Formula	Case	Theory	Remark	Result
HfBr₄ adsorbed on an amorphous Si₃N₄ surface carrying 4.3 NH₂ and 4.3 NH groups per nm²	coverage 0.86 per nm², intact	ωB97M-V//r2SCAN+rVV10	not checked against measurements; one small patch, and a learned potential made the glass; the surface is metastable, as it has a lower form; at best metastable, as a reacted form is lower in r2SCAN+rVV10	adsorption energy (negative if bound) -2.30 eV
adsorbed SiH₂Cl₂ on NiSi(111) (mixed Ni/Si termination, 2.6 Si/nm² preadsorbed)	1.16 nm² cell	optB88-vdW//rev-vdW-DF2	the same calculation in rev-vdW-DF2 missed its lab check on clean surfaces	adsorption energy (negative if bound) -0.49 eV; change in adsorption energy from the clean surface (positive if weaker) -0.01 eV